Calculated properties

[mBEEF] rhombohedral Be₂CdZn₂S₅ [R3m], at a pressure of 12 GPa: calculated band gap = 2.8 eV